Calculated properties

Compound, Symmetry, Method, Volume [Å³ per atom]
Ti4C2SbP, P-6m2, optB88-vdW, 14